Calculated properties

1. clean Si(001)-2×1 with a lateral cell of four dimers, reaction SiH4(g) → SiH3* + H* (dissociative adsorption) at the two atoms of one dimer (bare Si and bare Si), 1.18 nm² cell: HSE06-D3(BJ)//r2SCAN+rVV10 (remark: r2SCAN+rVV10 missed its lab check on barriers) activation barrier from the adsorbed state 0.25 eV, transition-state energy relative to the separated reactants -0.25 eV, barrier for the reverse reaction 2.03 eV